[r²SCAN] ordered Si0.5Ge0.25Sn0.25 in P3m1, bismuth at the germanium position, 1 in 9: average DOS within approximately ±0.4 eV of the Fermi level = 0.154 states/eV per atom
[PBE+D3(BJ)] NbS2 in P63/mmc, neutral sulfur-site vacancy, 24-atom cell (remark: doubtful): average DOS within approximately ±0.4 eV of the Fermi level = 0.557 states/eV per atom